## Ge2SbPTe6 (space group Pm, No. 6)
DFT-HSE06 results
remark: doubtful: it includes the strain energy of another functional's geometry
energy of mixing from GeSbTe3 and GePTe3 in the P21/m structure: 13.96 meV/atom